r2SCAN predicts that an O vacancy close to the interface between SiO2 and the underlying Si3N4 (distance to interface 2 = 1.4 Å, in a-SiO2, Si coordination number 2) (remark: one site in one model; one charge is only metastable; the defect moves or rebonds away from this site; the same calculation in HSE06 missed its lab check) has a thermodynamic charge-state transition energy (+2/0) measured from the valence band top of amorphous Si3N4 of -0.32 eV and a thermodynamic charge-state transition energy (+1/0) measured from the valence band top of amorphous Si3N4 of -0.61 eV.